Within r²SCAN+rVV10 with HSE06 band edges, the orthorhombic Ba3GeO (010)/rhombohedral CaCN2 (01-12) interface is found to have a valence band discontinuity ΔEv (positive if higher in the film) of 3.32 eV and a conduction band discontinuity ΔEc (positive if higher in the film) of -0.953 eV.